Crystal  Space group  Theory  Remark  Bulk modulus [GPa]
Ca3NbAu4  P4/mmm  DFT-PBEsol  -  75
Ni5Ti  Cmmm  DFT-PBEsol  -  220
InAu2Sc3  P4/mmm  DFT-PBEsol  -  98
SrGeBr6  Fm-3m  SevenNet-0 (machine-learned potential)  -  15
AlAu3Pd3Ni  Ama2  EAM (force field)  doubtful: it relaxed to a cell whose proportions differ from the given one's by over 8%  155
ZrLuSi2  Amm2  DFT-PBEsol  -  126
HgInLaTe3  Cmcm  DFT-PBEsol  -  25
Co2B  I4/mcm  DFT-r2SCAN  -  279
Sn2Ba4SO7  C2/m  DFT-PBEsol  -  85
Ba2Al2O5  P4/mmm  MACE-MPA-0 (machine-learned potential)  -  127
Au3AgPd4Ta4  C2  PET-OMat-S (machine-learned potential)  -  183
RhMo2Ta3  P4/mmm  SevenNet-l3i5 (machine-learned potential)  -  235
Au3Cd4  Immm  PET-OMat-S (machine-learned potential)  -  77
FeCrW  Imma  PET-OMat-S (machine-learned potential)  -  240
IrNbGe  P-42m  DFT-PBEsol  -  190
SnMg4Sr4Ge3  Pm  PET-OMAD-S (machine-learned potential)  -  39